First-principles data

formula; system; method; remark; minimum log10 ratio of the uptake rate on Ru(0001) to that on HfO2 at 150 °C; minimum log10 ratio of the uptake rate on Ru(0001) to that on HfO2 at 250 °C; minimum log10 ratio of the uptake rate on Ru(0001) to that on HfO2 at 350 °C; upper limit of the common logarithm of the uptake rate on Ru(0001) divided by that on HfO2, 150 °C; upper limit of the common logarithm of the uptake rate on Ru(0001) divided by that on HfO2, 250 °C; upper limit of the common logarithm of the uptake rate on Ru(0001) divided by that on HfO2, 350 °C
bare Ru(0001) versus amorphous HfO2 with 6.7 OH per nm²; "initial uptake of HfCl4 after the inhibitor benzaldehyde (100 Pa; a full layer wherever it stays), precursor at 10 Pa"; transition-state theory on r2SCAN+rVV10 (no better than guessing on published processes); "this method missed its lab check on sticking probabilities; first steps on ideal surfaces, not a film's selectivity; one patch of a glass that a learned potential made; the limits are for a further step that takes 1 s or no time; this approach missed its lab check on selectivity; uptake on HfO2 may be too high; uptake on Ru(0001) may be too high"; -2.8; -4.7; -6.7; 0.0; -3.1; -3.3